r2SCAN meta-GGA run on B atom in an interstitial site at the Σ11 (113) symmetric tilt grain boundary with tilt axis [1-10] in fluorite CoSi2, one solute per 0.94 nm² of boundary area (remark: not checked against measurements; it's nearly two separate defects in one place; on the faces it's nearly two separate defects; the fracture surfaces are metastable; may depend strongly on the coverage; the host has moments that may be an artifact; a host atom has crossed to the other face) finished: free-surface segregation energy from its most stable form, which pushes one Co off its site into an interstice, in bulk CoSi2 (negative if bound) (solute left where the cleavage finds it) = 0.35 eV